Calculated properties

compound & symmetry & theory & bulk modulus [GPa] & measured \\
\hline
Ru2GaGe & Fm-3m, cubic & r²SCAN+rVV10 & 239 & - \\
V3Mn15Fe3Si7 & R3 & r²SCAN & 198 & - \\
TiTaPt4Zn2 & P4/mmm, tetragonal & r²SCAN & 223 & - \\
CsSrAsSe4 & P212121 & r²SCAN+rVV10 & 18 & - \\
Li2VO3 & C2/c, monoclinic & r²SCAN+U & 93 & - \\
KUS3 & Pnma, orthorhombic & r²SCAN & 46 & - \\
GeTe & Cmc21, orthorhombic & r²SCAN+rVV10 & 26 & GeTe (R3m): bulk modulus 49.9 GPa \\
SiTe2 & P21/c, monoclinic & r²SCAN & 16 & - \\
2H-WTe2 & P63/mmc, hexagonal & r²SCAN+rVV10 & 37 & - \\
Ti10Ge5Si & I422 & r²SCAN & 143 & - \\
Pa2GeSi5 & P4/mmm, tetragonal & r²SCAN & 122 & - \\
TlSb3S5 & P21/c, monoclinic & r²SCAN+rVV10 & 24 & - \\
CuPdO2 & I4122, tetragonal & r²SCAN+U & 173 & - \\
Sr2ZrNbO6 & P21/c, monoclinic & r²SCAN & 167 & - \\
PtHfS4 & P2/m & r²SCAN+rVV10 & 39 & - \\
Sr2Zr7O16 & R-3 & r²SCAN & 187 & - \\
Li2BaSiSe4 & I-42m & r²SCAN+rVV10 & 39 & - \\
La2YMg2 & I4/mmm, tetragonal & r²SCAN & 33 & - \\
Hf2TiSiO8 & I-4 & r²SCAN & 241 & - \\
Ba2Pb & Fm-3m, cubic & r²SCAN & 20 & - \\
GeS & Cmc21, orthorhombic & r²SCAN+D4 & 27 & GeS (alpha-SnS type, Pnma): bulk modulus 40.7 GPa \\
AgIn3Sb2Te2 & P-4m2, tetragonal & r²SCAN+rVV10 & 45 & - \\
Cu3AgP8 & P1 & r²SCAN & 72 & - \\
Dy9S8F11 & C2/m, monoclinic & r²SCAN+rVV10 & 120 & - \\